Task: estimate the r²SCAN with spin–orbit coupling + Boltzmann transport with a constant relaxation time result for Pd2Ca2Ge (Fdd2) (r2SCAN-relaxed structure, c < a < b) (remark: the same calculation in r2SCAN missed its lab check on Hall coefficients for a constant mean free path; the mean Hall coefficient's sign depends on the scattering that is assumed; so anisotropic that a polycrystal's value can lie far from the mean).
Answer: ordinary low-field Hall coefficient R_H for B ∥ a at 295 K (negative for electrons) -5.26 ×10⁻¹⁰ m³/C, ordinary R_H (B ∥ b, B → 0, 295 K) 9.76 ×10⁻¹⁰ m³/C, low-field ordinary Hall coefficient R_H at 295 K for B ∥ c 24.2 ×10⁻¹⁰ m³/C and ordinary R_H at 295 K (low-field limit, directional average, negative if electron-like) 9.55 ×10⁻¹⁰ m³/C

Task: estimate the r2SCAN result for interstitial N at the coincidence interface of Si-terminated CoSi2(111) with β-Si3N4(0001) (one impurity atom per 0.49 nm², near-coincidence match of 4:1 surface cells, in-plane rotation 0°, misfit accommodated by straining Si3N4 -1.2% and -1.2%) (remark: this method missed its lab check; an idealized interface, with no sites tried inside the Si3N4; may not be fully relaxed; the fracture surfaces are metastable; includes a transfer of charge that parted faces wouldn't have).
Answer: change in Griffith work of interfacial separation per solute atom (Rice-Wang, negative if embrittling), solute on the Si3N4 fracture surface 1.08 eV and segregation-induced change in W_sep per unit area (solute staying on the Si3N4 fracture surface) 0.35 J/m^2

Q: What does r²SCAN on r²SCAN+rVV10 geometries give for a surface Ta atom (bonded to 5 N, and to C of the adsorbate; 0.7 Å below the adsorbate-free surface's top heavy atom) beside intact adsorbed SiMe3(NHSiMe3) on uncovered, distorted (100) face of TaN in its cubic phase (surface coverage 0.65 nm⁻²) (remark: the thin slab distorts; the surface is metastable, as it has a lower form; at best metastable, as a reacted form is lower)?
A: The ground-state partial charge on Ta from Bader analysis is 1.76 e and the atoms-in-molecules (AIM) charge on Ta with the core vacancy present and its charge counted is 1.27 e.

Task: estimate the r2SCAN result for an In atom (neighbours O at 2.05, 2.09, 2.13 and 2.14 Å; nearest metal Ga at 3.24 Å; 2.21 Å from the defect) at an O vacancy (charge +1; the missing O was bonded to 1 In and 2 Ga; nearest metals Ga at 1.9 Å, In at 2.2 Å, Ga at 2.6 Å, Zn at 3.2 Å and Zn at 3.3 Å) in low-density amorphous InGaZnO4 (4.75 g/cm³) (remark: not checked against measurements; a learned potential made the glass; this method's Ga and In couplings were 30 to 70% too small in two measured radicals; the isotropic part lacks core polarization; this form is never the stable one in HSE06).
Answer: a_iso(¹¹⁵In) 1004 MHz, smallest-magnitude eigenvalue of the In-115 hyperfine matrix 968 MHz, ¹¹⁵In A-tensor principal value (middle by absolute value) 971 MHz and principal hyperfine parameter A_ii of ¹¹⁵In (largest in magnitude) 1073 MHz

Q: What does r²SCAN with HSE06 band edges + a polaron self-interaction correction give for In_Hf in ZrHfO4 (Cmmm) (remark: such peaks were too low in GaN; this method missed its lab check on levels)?
A: The peak emission energy E_em for electron capture at charge 0 (if radiative) is 3.35 eV.

Task: estimate the B3LYP-D4/C-PCM result for the aqueous cleavage of the Ga-As bond of Ga(OH)2(H2O)-AsH2 (a cluster model of GaAs) by HF2⁻ (3 further explicit waters, etchant at 1 mol/L, a path on which the metal first binds the new group) (remark: this method missed its lab check; the metal has fewer neighbors than in many solids, so may react far more easily than its film; the metal may hold too few waters; ωB97M-V's barriers on metals are below measured ones).
Answer: Gibbs free energy increase at 25 °C between the two points that define the ωB97M-V barrier 75.3 kJ/mol

Q: What does LC-ωPBE-D3(BJ)/SMD//B3LYP-D4 give for the H2O2 + GeF(OH)3 reaction yielding HF + Ge(OH)3(OOH) in water (1 M undissociated species in pure water, implicit solvent only) (remark: checked against only a few measurements; the continuum hydrates HF too weakly)?
A: The free-energy change ΔG from reactants to products at 25 °C is 45.2 kJ/mol.

Q: What does ωB97M-V//r²SCAN+rVV10 give for the reaction Hf(NMe2)4 → HfC8H24N4(H)* (in which the surface's O-H bond parts, with what it took from the surface in brackets; Hf(NMe2)4 = tetrakis(dimethylamido)hafnium) at a full inhibitor layer of (dimethylamino)trimethylsilane (bound by SiMe3(NMe2) + H* → SiC3H9* + C2H7N; 2.5 per nm²) on amorphous HfO2 film surface with an areal OH density of 6.7/nm² (lateral cell area: 1.19 nm²) (remark: not checked against measurements; a product has no bond to the surface, and might desorb; one patch of a glass that a learned potential made)?
A: The reaction energy from the separated reactants to the adsorbed products is -0.91 eV.

Q: What does PBEsol give for wurtzite AlN with In on 8.33% of the cation sites ((0001) film at +1% biaxial strain, one quasi-random Al44In4N48 cell) (remark: not checked against measurements)?
A: The c-axis longitudinal acoustic velocity with piezoelectric stiffening is 9.78 km/s.

Q: What does HSE06-D3(BJ)//r²SCAN+rVV10 with a ωB97M-V cluster correction give for the reaction O-Sn(NMe2)3* + H → O-Sn(NMe2)2* + HNMe2 (ligand's removal by a hydrogen atom; following O-H* + Sn(NMe2)4 → O-Sn(NMe2)3* + HNMe2; the grafted Sn is bonded to one O of the surface) on α-cristobalite SiO2(101) with 4.9 single silanols per nm² (1.63 nm² cell) (remark: not checked against measurements)?
A: The ΔE_rxn from the separated reactants to the separated products is -1.58 eV, the pre-desorption reaction energy, from separated reactants to adsorbed products is -2.48 eV and the E_des (product) is 0.90 eV.

Task: estimate the rev-vdW-DF2 result for single Re adatom on a free-standing pristine 1H-NbS2 monolayer (at the energy maximum along the penetration reaction coordinate).
Answer: E_def of the sheet 5.32 eV

Task: estimate the r²SCAN+rVV10 result for wurtzite AlN with Ca on 16.7% of the cation sites and Hf on 16.7% of the cation sites (stress-free, one quasi-random Al32Ca8Hf8N48 cell).
Answer: ECN(Al) 3.9, mean Al bond length 1.910 angstrom, ECN(Ca) 4.0, mean Ca bond length 2.279 angstrom, ECN(Hf) 4.0 and mean Hf bond length 2.047 angstrom

Q: What does scalar-relativistic r²SCAN give for an isolated pair of neutral O and Cl atoms (lowest electronic state found, relative to the separate atoms) (remark: not checked against measurements)?
A: The interaction potential at an internuclear distance of 0.1 Å is 10137.8 eV, the interaction potential at an internuclear distance of 0.125 Å is 7122.1 eV, the interaction potential at an internuclear distance of 0.15 Å is 5265.8 eV, the interaction potential at an internuclear distance of 0.2 Å is 3141.0 eV, the interaction potential at an internuclear distance of 0.25 Å is 1990.0 eV and the interaction potential at an internuclear distance of 0.3 Å is 1316.3 eV.

Task: estimate the RPBE on rescaled r²SCAN geometries result for the Cl-Cl pair (Cl on Cu's site) in Cu (Fm-3m) (108-site supercell) (remark: the same calculation in r2SCAN missed its lab check on indium's pairs in Cu and Ag; the two sharing one site, which wasn't tried, may be lower; the interaction reaches far, so further shells and periodic images may matter).
Answer: E_b of the most stable configuration found (E_b > 0 for attraction) 0.550 eV

Task: estimate the rev-vdW-DF2 result for the reaction SiH3N(CH3)2(a) → SiH2N(CH3)2(a) + H(a) on RhSi(011) in the MnP structure with Si termination (axes b < a < c) (remark: not checked against measurements).
Answer: ΔE_rxn (species adsorbed separately) -0.90 eV

Task: estimate the r²SCAN on r²SCAN+rVV10 geometries result for an S atom (in C2H5S; bonded to C, and to 2 Ru of the surface) of reacted EtSH (split into C2H5S (on Ru) and H (on Ru)) on bare (110) face of RuAl (surface coverage 1.00 nm⁻²) (remark: other products may be lower).
Answer: ground-state partial charge on S from Bader analysis -0.33 e, atoms-in-molecules (AIM) charge on S with the core vacancy present and its charge counted -0.35 e and number of electrons gained by the adsorbate on core-hole formation from Bader analysis, which overestimates the charge transfer 0.81